Computed values

Pt2NiTa [No. 139] by PBE -> volumetric mass density 17.66 g/cm3, formation energy ΔE_cp relative to the most competing phases -60 meV/atom, cohesive energy (E_coh) 6.65 eV/atom, total DOS at the Fermi energy 0.42 per eV per atom
RhLaP [No. 109] by r2SCAN -> volumetric mass density 7.35 g/cm3, formation energy ΔE_cp relative to the most competing phases -21 meV/atom, cohesive energy (E_coh) 5.65 eV/atom, total DOS at the Fermi energy 0.53 per eV per atom